Relaxed structures from a DFT study of these cases:
- a 2-atom Al cluster on monolayer 1T-SnS2
- a single Al adatom on monolayer 1T-SnS2
- a 3-atom Al cluster on monolayer 1T-SnS2
- a 4-atom Al cluster on monolayer 1T-SnS2
- a 5-atom Al cluster on monolayer 1T-SnS2
- a 6-atom Al cluster on monolayer 1T-SnS2

They can include metastable forms and reference structures, such as a clean host or a free molecule. Learned potentials proposed many of the starting structures, and made any amorphous part.

A slab (Al2S32Sn16), relaxed in rev-vdW-DF2:
50
Lattice="14.7316 0 0 7.3658 12.7579 0 0 0 21.5616" pbc="T T F"
S 3.677 2.12 1.998
S 7.366 2.127 2.019
S 11.054 2.121 1.999
S 14.731 2.131 2.01
S 5.526 5.323 1.998
S 9.206 5.323 1.999
S 12.894 5.318 2.026
S 16.57 5.318 2.025
S 7.366 8.536 1.955
S 11.052 8.503 2.01
S 14.732 8.501 2.025
S 18.411 8.503 2.009
S 9.179 11.679 1.955
S 12.882 11.693 1.998
S 16.58 11.693 1.998
S 20.283 11.68 1.955
Sn 5.485 3.212 3.433
Sn 9.246 3.212 3.434
Sn 7.366 6.471 3.416
Sn 10.968 12.711 3.414
Sn 14.731 12.713 3.433
Sn 18.494 12.712 3.416
Sn 14.731 0.004 3.487
Sn 12.904 3.196 3.514
Sn 16.559 3.196 3.513
Sn 11.061 6.388 3.514
Sn 14.732 6.379 3.52
Sn 18.402 6.388 3.512
Sn 9.211 9.566 3.487
Sn 12.889 9.553 3.513
Sn 16.575 9.553 3.512
Sn 20.252 9.567 3.486
S 1.853 1.048 4.98
S 12.88 1.048 4.98
S 3.697 4.245 4.992
S 11.035 4.245 4.993
S 14.732 4.251 5.017
S 5.542 7.441 4.98
S 9.189 7.44 4.98
S 12.889 7.443 5.017
S 16.574 7.443 5.016
S 7.366 10.632 4.966
S 11.041 10.649 4.979
S 14.732 10.648 4.992
S 18.422 10.648 4.98
S 5.581 1.096 5.057
S 9.151 1.096 5.057
S 7.366 4.188 5.057
Al 7.365 2.126 6.257
Al 7.368 2.13 9.055

A slab (Al3S32Sn16), relaxed in r2SCAN+rVV10:
51
Lattice="14.6212 0 0 7.3106 12.6623 0 0 0 21.4" pbc="T T F"
S 5.539 5.058 1.651
S 18.118 8.599 1.652
S 7.482 8.542 1.828
S 16.206 5.136 1.885
S 9.275 5.228 1.932
S 20.131 11.749 1.932
S 7.313 2.076 2.019
S 10.967 2.111 2.03
S 14.63 2.138 2.045
S 12.822 5.27 2.045
S 16.421 11.627 2.019
S 3.634 2.119 2.109
S 14.619 8.419 2.109
S 11.007 8.454 2.086
S 9.169 11.637 2.087
S 12.779 11.599 2.088
Sn 18.252 6.316 2.625
Sn 7.341 6.288 3.131
Sn 20.083 9.545 3.132
Sn 7.309 -0.001 3.524
Sn 10.948 0.001 3.49
Sn 14.623 0.08 3.47
Sn 9.13 3.149 3.49
Sn 5.513 3.156 3.486
Sn 12.772 3.153 3.522
Sn 11.035 6.293 3.47
Sn 9.174 9.518 3.491
Sn 16.456 9.528 3.486
Sn 3.672 0.005 3.59
Sn 16.43 3.16 3.575
Sn 14.607 6.318 3.574
Sn 12.806 9.509 3.59
S 5.589 7.449 4.828
S 7.304 4.252 4.891
S 18.301 10.53 4.89
S 1.792 1.046 5.03
S 12.783 1.036 4.978
S 5.509 1.079 5.008
S 9.149 1.061 4.976
S 10.944 4.221 4.978
S 14.601 4.209 5.019
S 12.768 7.36 5.03
S 10.967 10.553 5.035
S 14.655 10.562 5.008
S 9.08 7.466 5.064
S 7.349 10.462 5.063
S 3.646 4.036 5.201
S 16.284 7.47 5.201
Al 18.24 6.31 5.317
Al 7.265 8.415 6.193
Al 5.226 7.238 7.25

A slab (Al3S32Sn16, net moment 1.1 μB), relaxed in r2SCAN+rVV10:
51
Lattice="14.6212 0 0 7.3106 12.6623 0 0 0 21.4" pbc="T T F"
S 7.31 2.112 2.011
S 10.967 2.112 2.029
S 14.624 2.112 2.019
S 3.651 2.158 1.982
S 9.16 5.246 1.971
S 12.768 5.244 1.972
S 16.489 5.248 1.981
S 5.441 5.252 1.975
S 10.965 8.441 1.999
S 18.278 8.44 2.01
S 7.295 8.476 1.971
S 14.636 8.478 1.969
S 9.098 11.601 1.973
S 12.833 11.602 1.97
S 16.452 11.609 2.025
S 20.106 11.608 2.03
Sn 3.656 0.069 3.398
Sn 7.249 6.296 3.391
Sn 10.964 6.287 3.387
Sn 14.681 6.297 3.395
Sn 9.099 9.517 3.387
Sn 12.838 9.522 3.386
Sn 7.317 0.008 3.484
Sn 10.966 0 3.498
Sn 14.616 0.007 3.491
Sn 5.489 3.162 3.485
Sn 9.134 3.156 3.486
Sn 12.797 3.157 3.49
Sn 16.443 3.162 3.494
Sn 18.276 6.339 3.485
Sn 16.459 9.499 3.484
Sn 20.094 9.498 3.486
S 5.492 1.063 4.946
S 3.657 4.222 4.943
S 7.308 4.216 4.942
S 10.964 4.243 4.939
S 5.477 7.387 4.942
S 16.459 7.39 4.945
S 7.328 10.539 4.939
S 14.608 10.544 4.935
S 1.823 1.061 4.952
S 9.126 1.063 4.966
S 12.803 1.061 4.97
S 14.623 4.215 4.95
S 9.211 7.429 4.971
S 12.711 7.434 4.975
S 10.965 10.455 4.977
S 18.277 10.538 4.966
Al 10.957 8.436 6.227
Al 11.692 7.398 8.645
Al 10.408 9.494 8.691

A slab (Al3S32Sn16, net moment 1 μB), relaxed in r2SCAN+rVV10:
51
Lattice="14.6212 0 0 7.3106 12.6623 0 0 0 21.4" pbc="T T F"
S 3.562 2.096 0.899
S 9.19 11.226 1.516
S 14.297 2.315 1.595
S 5.616 5.429 1.669
S 16.317 5.449 1.829
S 7.418 1.996 1.926
S 10.903 2.126 2.045
S 7.311 8.407 1.962
S 18.271 8.484 2.027
S 12.943 11.547 1.989
S 20.128 11.628 2.03
S 9.15 5.247 2.136
S 14.598 8.456 2.121
S 16.459 11.6 2.067
S 12.769 5.329 2.195
S 11.026 8.403 2.165
Sn 5.287 3.149 2.442
Sn 3.484 0.068 2.48
Sn 16.393 3.084 2.53
Sn 9.104 9.503 3.413
Sn 0.102 0.065 3.48
Sn 12.784 3.131 3.481
Sn 7.29 6.348 3.462
Sn 18.278 6.349 3.457
Sn 5.511 9.522 3.46
Sn 16.479 9.497 3.534
Sn 14.659 12.64 3.543
Sn 18.324 12.654 3.491
Sn 9.144 3.155 3.568
Sn 14.642 6.346 3.602
Sn 12.808 9.488 3.628
Sn 10.967 6.331 3.691
S 5.529 7.402 4.929
S 7.345 10.475 4.924
S 9.126 1.049 4.986
S 12.746 1.095 4.965
S 10.971 4.17 5.048
S 9.088 7.413 4.982
S 16.449 7.413 5.015
S 14.637 10.573 5.029
S 18.305 10.559 4.98
Al 5.35 3.131 5.093
S 14.593 4.205 5.127
S 7.33 4.251 5.086
S 12.832 7.4 5.119
S 10.934 10.504 5.108
Al 3.593 0.124 5.158
Al 1.958 3.046 5.25
S 5.68 0.939 5.533
S 3.672 4.33 5.886
S 1.909 1.056 6.218

A slab (Al3S32Sn16), relaxed in r2SCAN+rVV10:
51
Lattice="14.6212 0 0 7.3106 12.6623 0 0 0 21.4" pbc="T T F"
S 14.622 1.994 1.857
S 3.706 2.063 1.936
S 7.31 2.076 1.929
S 10.916 2.06 1.936
S 5.486 5.303 2.028
S 9.135 5.303 2.028
S 12.738 5.324 1.977
S 16.504 5.324 1.976
S 7.311 8.422 2.035
S 10.945 8.442 2.017
S 14.62 8.424 2.017
S 18.297 8.441 2.016
S 9.148 11.581 1.995
S 12.795 11.639 1.972
S 16.448 11.639 1.972
S 20.095 11.581 1.995
Sn 1.846 3.071 3.267
Sn 12.776 3.069 3.267
Sn 5.554 3.127 3.41
Sn 9.067 3.126 3.411
Sn 14.621 6.344 3.364
Sn 12.779 9.589 3.441
Sn 16.462 9.588 3.439
Sn 7.31 6.347 3.526
Sn 3.696 6.37 3.46
Sn 10.925 6.37 3.46
Sn 5.494 9.504 3.5
Sn 9.127 9.504 3.5
Sn 7.311 12.624 3.451
Sn 10.953 12.648 3.471
Sn 18.29 12.647 3.471
Sn 14.621 12.658 3.477
S 1.825 1.033 4.909
S 5.478 1.042 4.929
S 9.144 1.041 4.93
S 12.797 1.033 4.91
S 7.309 4.236 4.964
S 14.622 4.226 5
S 5.484 7.397 4.981
S 9.136 7.397 4.982
S 7.311 10.566 4.965
S 10.959 10.584 4.966
S 14.621 10.593 4.96
S 18.282 10.582 4.965
S 3.587 4.298 5.057
S 11.034 4.298 5.058
S 12.735 7.346 5.096
S 16.507 7.345 5.095
Al 12.75 5.3 6.197
Al 16.492 5.3 6.197
Al 14.621 4.161 7.507

A slab (Al3S32Sn16), relaxed in PBEsol:
51
Lattice="14.5828 0 0 7.2914 12.629 0 0 0 21.3437" pbc="T T F"
S 14.583 2.032 1.865
S 3.681 2.057 1.898
S 7.291 2.064 1.878
S 10.902 2.057 1.899
S 12.758 11.599 1.94
S 16.407 11.598 1.94
S 5.468 5.306 2.006
S 9.115 5.306 2.006
S 12.709 5.282 1.996
S 16.457 5.282 1.996
S 7.291 8.408 2.026
S 10.906 8.411 2.008
S 14.582 8.373 2.006
S 18.259 8.411 2.008
S 9.122 11.556 1.97
S 20.044 11.556 1.97
Sn 1.865 3.063 3.275
Sn 12.718 3.063 3.275
Sn 5.546 3.121 3.368
Sn 9.036 3.121 3.368
Sn 14.583 6.324 3.397
Sn 12.747 9.557 3.436
Sn 16.418 9.557 3.436
Sn 7.291 12.598 3.431
Sn 10.93 12.613 3.442
Sn 14.583 12.62 3.441
Sn 18.235 12.613 3.442
Sn 7.291 6.333 3.518
Sn 3.694 6.357 3.475
Sn 10.888 6.357 3.475
Sn 5.48 9.485 3.5
Sn 9.102 9.485 3.5
S 5.467 1.047 4.899
S 9.115 1.046 4.899
S 1.826 1.054 4.9
S 12.757 1.054 4.9
S 7.291 4.215 4.945
S 3.591 4.25 5.043
S 10.992 4.25 5.043
S 14.583 4.167 5.002
S 5.48 7.378 4.996
S 9.103 7.377 4.996
S 7.291 10.561 4.972
S 10.921 10.575 4.966
S 14.583 10.582 4.956
S 18.245 10.575 4.966
S 12.688 7.327 5.127
S 16.478 7.328 5.127
Al 12.714 5.262 6.182
Al 16.451 5.262 6.182
Al 14.583 4.108 7.517

A slab (Al3S32Sn16), relaxed in rev-vdW-DF2:
51
Lattice="14.7316 0 0 7.3658 12.7579 0 0 0 21.5616" pbc="T T F"
S 14.731 2.049 1.906
S 3.713 2.077 1.936
S 7.366 2.077 1.887
S 11.02 2.077 1.937
S 12.783 5.342 1.998
S 16.68 5.342 1.997
S 5.52 5.354 2.03
S 9.212 5.354 2.031
S 7.366 8.491 2.031
S 11.013 8.49 2.017
S 14.731 8.518 1.984
S 18.45 8.49 2.016
S 9.208 11.677 1.992
S 12.885 11.73 1.95
S 16.578 11.73 1.95
S 20.256 11.677 1.992
Sn 1.878 3.106 3.339
Sn 12.853 3.106 3.34
Sn 5.607 3.139 3.382
Sn 9.125 3.14 3.383
Sn 14.731 6.397 3.391
Sn 12.877 9.659 3.423
Sn 16.586 9.659 3.423
Sn 3.729 6.424 3.513
Sn 7.366 6.393 3.543
Sn 11.002 6.424 3.513
Sn 5.541 9.579 3.52
Sn 9.19 9.579 3.521
Sn 7.366 12.73 3.477
Sn 11.034 12.738 3.482
Sn 14.732 12.742 3.473
Sn 18.429 12.738 3.481
S 5.528 1.053 4.943
S 9.204 1.051 4.943
S 1.848 1.02 4.966
S 12.883 1.021 4.966
S 7.365 4.242 4.977
S 5.543 7.447 5.027
S 9.188 7.447 5.027
S 7.366 10.656 5.012
S 11.048 10.663 4.993
S 14.732 10.664 4.973
S 18.415 10.662 4.992
S 14.732 4.222 5.209
S 3.645 4.311 5.15
S 11.087 4.312 5.151
S 12.735 7.453 5.219
S 16.728 7.453 5.218
Al 12.807 5.38 6.192
Al 16.657 5.38 6.192
Al 14.732 4.639 7.718

A slab (Al3S32Sn16), relaxed in PBEsol:
51
Lattice="14.5828 0 0 7.2914 12.629 0 0 0 21.3437" pbc="T T F"
S 5.538 5.048 1.661
S 18.081 8.587 1.663
S 7.451 8.515 1.847
S 16.152 5.116 1.857
S 9.243 5.22 1.912
S 20.08 11.708 1.912
S 7.293 2.071 2.003
S 10.939 2.106 1.996
S 14.596 2.132 2.007
S 12.789 5.261 2.008
S 16.377 11.594 2.003
S 3.631 2.112 2.087
S 10.971 8.441 2.073
S 14.582 8.402 2.087
S 9.15 11.596 2.073
S 12.745 11.568 2.078
Sn 18.195 6.294 2.638
Sn 7.328 6.268 3.151
Sn 20.031 9.527 3.151
Sn 14.588 0.083 3.446
Sn 11.01 6.278 3.447
Sn 7.29 -0.001 3.522
Sn 10.921 0.005 3.47
Sn 5.501 3.147 3.477
Sn 9.11 3.142 3.471
Sn 12.741 3.147 3.491
Sn 9.152 9.494 3.506
Sn 16.413 9.505 3.477
Sn 3.663 0.007 3.586
Sn 16.385 3.151 3.552
Sn 14.566 6.3 3.552
Sn 12.774 9.483 3.586
S 5.555 7.419 4.811
S 7.288 4.25 4.89
S 18.264 10.5 4.889
S 1.783 1.048 5.024
S 12.752 1.039 4.961
S 5.496 1.083 5.014
S 9.131 1.062 4.972
S 10.921 4.209 4.961
S 14.557 4.195 5.003
S 12.736 7.335 5.024
S 10.939 10.526 5.047
S 14.623 10.532 5.014
S 9.052 7.426 5.066
S 7.309 10.441 5.064
S 3.636 4.011 5.202
S 16.229 7.457 5.202
Al 18.17 6.28 5.338
Al 7.244 8.392 6.19
Al 5.2 7.211 7.253

A slab (Al3S32Sn16, net moment 1 μB), relaxed in rev-vdW-DF2:
51
Lattice="14.7316 0 0 7.3658 12.7579 0 0 0 21.5616" pbc="T T F"
S 7.307 8.456 0.943
S 5.473 5.093 1.071
S 18.243 8.721 1.534
S 9.369 5.179 1.899
S 16.401 5.217 1.95
S 11.136 8.443 1.969
S 16.571 11.738 2.044
S 20.393 11.834 2.033
S 9.179 11.94 2.048
S 3.613 2.134 2.137
S 7.431 2.11 2.082
S 11.077 2.088 2.105
S 12.932 5.312 2.072
S 14.758 8.493 2.137
S 12.893 11.711 2.062
S 14.753 2.109 2.206
Sn 7.214 6.415 2.307
Sn 3.829 6.384 2.384
Sn 5.671 9.428 2.73
Sn 9.162 9.631 3.114
Sn 11.096 6.37 3.458
Sn 16.612 9.638 3.529
Sn 3.692 0.004 3.614
Sn 9.236 3.12 3.582
Sn 5.527 3.187 3.567
Sn 12.897 3.178 3.585
Sn 14.738 6.388 3.609
Sn 12.879 9.621 3.583
Sn 18.446 12.692 3.596
Sn 14.739 12.755 3.568
Sn 1.847 3.192 3.677
Sn 7.385 12.751 3.791
S 18.49 10.524 4.89
S 10.971 10.579 4.939
S 11.012 4.335 5.021
Al 3.751 6.421 5.03
S 12.833 7.455 5.038
S 14.746 10.627 5.04
S 5.537 1.027 5.059
S 9.253 1.01 5.064
S 12.834 1.123 5.124
S 14.716 4.307 5.096
Al 7.267 6.091 5.051
Al 7.099 8.952 5.08
S 1.889 1.111 5.175
S 16.514 7.541 5.187
S 7.494 3.929 5.371
S 3.597 4.205 5.368
S 8.925 7.508 5.466
S 7.327 11.041 5.716
S 5.606 7.293 6.084

A slab (Al4S32Sn16), relaxed in r2SCAN+rVV10:
52
Lattice="14.6212 0 0 7.3106 12.6623 0 0 0 21.4" pbc="T T F"
S 3.379 2.28 1.476
S 7.582 2.268 1.503
S 12.801 11.283 1.475
S 5.492 5.599 1.895
S 8.847 11.439 1.878
S 16.733 11.453 1.894
S 11.001 2.088 2.138
S 14.579 2.082 2.127
S 9.137 5.318 2.138
S 16.453 5.324 2.132
S 7.305 8.441 2.1
S 10.92 8.418 2.127
S 14.665 8.421 2.132
S 18.277 8.441 2.103
S 20.101 11.602 2.1
S 12.792 5.276 2.161
Sn 5.473 3.197 2.672
Sn 10.933 12.643 2.656
Sn 14.644 12.637 2.671
Sn 1.846 3.152 3.444
Sn 12.791 9.52 3.443
Sn 9.114 3.152 3.47
Sn 3.677 6.37 3.567
Sn 7.292 6.37 3.566
Sn 5.481 9.496 3.564
Sn 9.094 9.497 3.558
Sn 16.494 9.496 3.566
Sn 7.289 12.624 3.559
Sn 18.3 12.627 3.565
Sn 12.792 3.174 3.652
Sn 10.973 6.326 3.653
Sn 14.618 6.329 3.653
S 5.495 1.061 4.734
S 12.795 1.008 5.064
S 1.798 1.078 5.078
S 9.171 1.069 5.086
S 3.629 4.232 5.071
S 7.34 4.243 5.088
S 10.915 4.191 5.061
S 14.673 4.19 5.051
S 5.486 7.389 5.056
S 9.098 7.412 5.064
S 12.793 7.447 5.051
S 16.492 7.411 5.069
S 10.971 10.515 5.078
S 14.618 10.525 5.069
S 7.309 10.551 5.051
S 18.28 10.553 5.055
Al 3.656 0 5.91
Al 5.482 3.173 5.932
Al 14.627 12.658 5.934
Al 5.482 1.056 7.386

A slab (Al4S32Sn16), relaxed in r2SCAN+rVV10:
52
Lattice="14.6212 0 0 7.3106 12.6623 0 0 0 21.4" pbc="T T F"
S 18.278 8.129 1.444
S 16.218 11.854 1.532
S 20.319 11.864 1.545
S 14.302 8.253 1.848
S 7.635 8.257 1.852
S 10.973 2.359 1.98
S 7.308 2.158 2.145
S 14.625 2.16 2.15
S 9.155 5.245 2.107
S 12.775 5.244 2.107
S 5.535 5.257 2.104
S 16.393 5.253 2.101
S 10.968 8.428 2.085
S 9.152 11.6 2.131
S 12.775 11.595 2.128
S 3.653 2.105 2.153
Sn 5.532 9.455 2.653
Sn 16.401 9.457 2.651
Sn 18.265 12.652 2.714
Sn 18.273 6.362 3.388
Sn 7.325 0.02 3.502
Sn 14.6 0.019 3.509
Sn 7.368 6.327 3.538
Sn 14.566 6.327 3.536
Sn 9.164 9.46 3.53
Sn 12.772 9.46 3.533
Sn 3.653 0.004 3.634
Sn 1.838 3.17 3.643
Sn 5.476 3.174 3.64
Sn 9.146 3.195 3.616
Sn 12.786 3.193 3.619
Sn 10.965 6.324 3.566
S 18.302 10.275 4.713
S 3.656 4.3 5.029
S 5.487 7.394 4.982
S 9.138 7.395 5.036
S 12.795 7.392 5.036
S 16.447 7.367 5.011
S 10.966 10.506 5.04
S 7.319 10.554 5.037
S 1.795 1.03 5.064
S 5.51 1.033 5.059
S 10.967 4.238 5.082
S 7.335 4.269 5.071
S 14.602 4.268 5.07
S 14.613 10.565 5.051
S 9.014 1.149 5.203
S 12.911 1.14 5.204
Al 18.269 12.627 5.537
Al 5.519 9.462 6.016
Al 16.426 9.464 5.988
Al 18.275 10.71 7.293

A slab (Al4S32Sn16), relaxed in r2SCAN+rVV10:
52
Lattice="14.6212 0 0 7.3106 12.6623 0 0 0 21.4" pbc="T T F"
S 3.965 2.286 1.466
S 14.313 2.293 1.458
S 9.144 11.248 1.459
S 16.448 5.625 1.893
S 13.093 11.434 1.895
S 19.804 11.434 1.886
S 7.352 2.083 2.137
S 10.922 2.084 2.132
S 5.48 5.325 2.136
S 12.795 5.329 2.136
S 7.266 8.417 2.133
S 11.013 8.416 2.137
S 14.627 8.446 2.114
S 18.268 8.445 2.111
S 16.447 11.598 2.111
S 9.138 5.276 2.165
Sn 16.448 3.196 2.64
Sn 10.991 12.646 2.641
Sn 21.908 12.648 2.633
Sn 12.821 3.15 3.443
Sn 9.139 9.528 3.445
Sn 5.455 3.149 3.452
Sn 14.643 6.367 3.57
Sn 18.254 6.367 3.569
Sn 12.836 9.498 3.572
Sn 16.449 9.497 3.577
Sn 20.062 9.499 3.563
Sn 14.641 12.625 3.57
Sn 18.257 12.625 3.563
Sn 9.138 3.169 3.653
Sn 7.313 6.329 3.653
Sn 10.962 6.329 3.654
S 1.826 1.059 4.736
S 9.14 1.012 5.068
S 5.52 1.084 5.091
S 12.759 1.083 5.08
S 3.696 4.238 5.088
S 7.256 4.189 5.055
S 11.021 4.188 5.052
S 14.578 4.236 5.085
S 5.446 7.41 5.067
S 9.137 7.45 5.053
S 12.83 7.407 5.072
S 16.449 7.391 5.063
S 7.318 10.508 5.08
S 10.958 10.505 5.089
S 14.626 10.55 5.064
S 18.275 10.551 5.058
Al 0.003 0.002 5.907
Al 3.652 0.001 5.91
Al 1.827 3.164 5.916
Al 1.827 1.052 7.389

A slab (Al4S32Sn16), relaxed in r2SCAN+rVV10:
52
Lattice="14.6212 0 0 7.3106 12.6623 0 0 0 21.4" pbc="T T F"
S 18.273 8.091 1.444
S 16.205 11.878 1.512
S 20.345 11.879 1.512
S 7.646 8.24 1.856
S 14.289 8.241 1.857
S 10.966 2.389 1.967
S 7.307 2.17 2.145
S 14.625 2.17 2.146
S 9.158 5.25 2.117
S 12.774 5.25 2.117
S 16.399 5.25 2.117
S 5.532 5.251 2.116
S 10.967 8.428 2.094
S 9.157 11.592 2.123
S 12.775 11.593 2.124
S 3.655 2.111 2.154
Sn 5.529 9.463 2.627
Sn 16.403 9.465 2.628
Sn 10.965 0.006 2.685
Sn 18.276 6.371 3.413
Sn 7.332 0.015 3.486
Sn 14.598 0.014 3.484
Sn 7.361 6.33 3.546
Sn 14.572 6.329 3.547
Sn 9.159 9.458 3.538
Sn 12.774 9.458 3.539
Sn 3.655 0.004 3.628
Sn 1.836 3.173 3.647
Sn 5.475 3.174 3.646
Sn 9.147 3.197 3.614
Sn 12.785 3.196 3.614
Sn 10.966 6.327 3.576
S 18.28 10.29 4.7
S 3.655 4.294 5.041
S 5.486 7.358 5.033
S 9.14 7.389 5.046
S 12.793 7.389 5.046
S 16.446 7.356 5.036
S 10.966 10.514 5.039
S 7.33 10.57 5.046
S 14.6 10.571 5.048
S 1.792 1.027 5.054
S 5.518 1.028 5.054
S 10.966 4.236 5.086
S 7.332 4.264 5.075
S 14.601 4.262 5.075
S 9.009 1.132 5.184
S 12.922 1.131 5.184
Al 18.276 12.614 5.519
Al 5.505 9.472 5.989
Al 16.427 9.471 5.983
Al 18.272 10.713 7.295

A slab (Al4S32Sn16), relaxed in r2SCAN+rVV10:
52
Lattice="14.6212 0 0 7.3106 12.6623 0 0 0 21.4" pbc="T T F"
S 14.621 2.264 1.812
S 9.271 11.531 1.812
S 19.971 11.531 1.81
S 10.9 2.147 1.927
S 3.725 2.151 1.931
S 7.31 8.366 1.926
S 14.613 8.436 1.943
S 7.312 2.101 1.997
S 5.476 5.282 1.997
S 9.146 5.281 1.995
S 12.784 5.32 2.019
S 16.458 5.322 2.023
S 11 8.412 2.02
S 18.234 8.418 2.022
S 12.837 11.591 2.023
S 16.407 11.582 2.022
Sn 0.002 0.001 3.039
Sn 3.693 0.028 3.363
Sn 10.93 0.025 3.356
Sn 1.871 3.184 3.363
Sn 12.752 3.184 3.358
Sn 14.618 6.388 3.44
Sn 5.487 9.453 3.356
Sn 9.133 9.452 3.359
Sn 12.842 9.464 3.44
Sn 16.384 9.459 3.43
Sn 7.311 0.044 3.52
Sn 5.505 3.178 3.478
Sn 9.12 3.178 3.474
Sn 3.694 6.309 3.521
Sn 7.312 6.309 3.474
Sn 10.927 6.309 3.519
S 9.117 1.069 4.95
S 5.515 1.074 4.956
S 3.688 4.239 4.956
S 7.312 4.221 4.952
S 10.938 4.235 4.952
S 5.485 7.36 4.95
S 9.137 7.354 4.952
S 12.802 7.392 4.953
S 16.44 7.401 4.952
S 14.628 10.536 4.951
S 14.621 4.069 5.142
S 10.835 10.628 5.142
S 18.405 10.627 5.131
S 1.926 1.112 5.223
S 12.695 1.11 5.219
S 7.309 10.441 5.22
Al 14.619 2.053 6.196
Al 9.089 11.634 6.197
Al 20.145 11.632 6.196
Al 21.924 12.657 7.769

A slab (Al4S32Sn16), relaxed in r2SCAN+rVV10:
52
Lattice="14.6212 0 0 7.3106 12.6623 0 0 0 21.4" pbc="T T F"
S 9.062 11.614 1.149
S 3.733 2.068 1.152
S 12.798 11.273 1.391
S 7.645 2.343 1.546
S 11.049 8.221 1.686
S 14.628 2.112 1.843
S 14.884 8.23 1.796
S 11.054 2.095 1.978
S 12.847 5.209 1.952
S 16.475 11.62 2.05
S 16.64 5.225 2.064
S 9.113 5.345 2.113
S 5.498 5.46 2.089
S 7.172 8.373 2.092
S 20.141 11.485 2.132
S 18.345 8.44 2.175
Sn 5.528 2.975 2.554
Sn 9.234 9.667 2.6
Sn 11.005 12.596 2.632
Sn 13.016 9.354 2.885
Sn 0.155 0.002 3.182
Sn 1.967 2.974 3.162
Sn 7.156 0.048 3.384
Sn 9.188 3.114 3.406
Sn 14.668 6.237 3.437
Sn 11.034 6.276 3.434
Sn 10.952 0.039 3.544
Sn 12.84 3.128 3.503
Sn 16.457 9.526 3.495
Sn 3.662 6.344 3.664
Sn 7.337 6.337 3.665
Sn 20.076 9.519 3.722
S 12.768 7.55 4.708
S 14.422 10.394 4.731
S 12.82 1.029 4.892
S 9.13 1.118 4.927
S 11.005 4.204 4.905
S 14.651 4.225 4.879
S 16.388 7.401 4.973
S 5.508 7.386 5.13
S 18.189 10.583 5.063
Al 5.569 3.238 5.204
S 7.554 4.275 5.192
S 9.228 7.188 5.211
Al 9.115 9.413 5.256
S 3.754 4.532 5.658
S 7.095 10.348 5.709
Al 8.635 12.13 5.705
Al 2.984 2.321 5.762
S 10.452 10.912 6.099
S 4.941 1.385 6.177
S 1.166 1.456 6.64

A slab (Al4S32Sn16), relaxed in PBEsol:
52
Lattice="14.5828 0 0 7.2914 12.629 0 0 0 21.3437" pbc="T T F"
S 3.937 2.271 1.515
S 14.291 2.272 1.516
S 9.115 11.242 1.517
S 16.405 5.614 1.867
S 13.064 11.401 1.868
S 19.747 11.401 1.87
S 7.331 2.079 2.107
S 10.898 2.079 2.107
S 5.466 5.309 2.106
S 9.114 5.262 2.131
S 12.762 5.308 2.107
S 7.25 8.399 2.107
S 10.978 8.398 2.107
S 14.588 8.423 2.07
S 18.223 8.423 2.07
S 16.406 11.57 2.071
Sn 16.405 3.212 2.699
Sn 10.984 12.602 2.699
Sn 21.827 12.602 2.7
Sn 5.454 3.149 3.442
Sn 12.774 3.148 3.444
Sn 9.114 9.489 3.444
Sn 14.603 6.357 3.545
Sn 18.209 6.358 3.545
Sn 12.807 9.467 3.545
Sn 16.406 9.472 3.544
Sn 20.004 9.467 3.547
Sn 14.61 12.59 3.545
Sn 18.201 12.59 3.548
Sn 9.114 3.164 3.629
Sn 7.297 6.311 3.628
Sn 10.931 6.311 3.629
S 1.821 1.053 4.703
S 7.239 4.179 5.05
S 16.406 7.378 5.045
S 14.593 10.518 5.045
S 18.218 10.518 5.047
S 9.113 1.012 5.056
S 5.517 1.084 5.083
S 12.713 1.084 5.085
S 3.696 4.235 5.082
S 10.989 4.18 5.051
S 14.533 4.235 5.083
S 5.434 7.386 5.056
S 9.114 7.427 5.051
S 12.795 7.387 5.055
S 7.295 10.468 5.085
S 10.935 10.467 5.084
Al 16.406 3.164 5.899
Al 10.943 12.626 5.895
Al 21.869 12.626 5.899
Al 1.826 1.052 7.375

A slab (Al4S32Sn16), relaxed in rev-vdW-DF2:
52
Lattice="14.7316 0 0 7.3658 12.7579 0 0 0 21.5616" pbc="T T F"
S 3.992 2.303 1.476
S 14.423 2.305 1.474
S 9.209 11.338 1.475
S 16.573 5.681 1.896
S 13.205 11.513 1.898
S 19.94 11.513 1.896
S 7.415 2.096 2.141
S 10.999 2.096 2.14
S 5.523 5.372 2.14
S 12.891 5.374 2.14
S 7.316 8.478 2.14
S 11.099 8.478 2.141
S 14.739 8.51 2.117
S 18.406 8.51 2.116
S 16.572 11.685 2.117
S 9.207 5.316 2.174
Sn 16.572 3.232 2.67
Sn 11.085 12.737 2.671
Sn 22.061 12.737 2.669
Sn 5.5 3.175 3.464
Sn 12.914 3.176 3.461
Sn 9.207 9.596 3.463
Sn 14.754 6.421 3.594
Sn 18.392 6.421 3.593
Sn 12.937 9.567 3.595
Sn 16.573 9.569 3.603
Sn 20.209 9.567 3.593
Sn 14.757 12.718 3.595
Sn 18.389 12.718 3.593
Sn 9.207 3.195 3.684
Sn 7.37 6.376 3.683
Sn 11.044 6.376 3.684
S 1.84 1.064 4.747
S 9.207 1.019 5.119
S 5.555 1.092 5.134
S 12.862 1.091 5.13
S 7.306 4.218 5.103
S 11.109 4.218 5.102
S 3.721 4.264 5.131
S 14.693 4.264 5.131
S 16.573 7.449 5.109
S 5.486 7.464 5.118
S 9.207 7.511 5.103
S 12.928 7.464 5.119
S 7.375 10.593 5.13
S 11.039 10.591 5.133
S 14.738 10.628 5.11
S 18.409 10.628 5.109
Al 16.573 3.193 5.959
Al 11.051 12.757 5.954
Al 22.095 12.757 5.957
Al 1.842 1.062 7.435
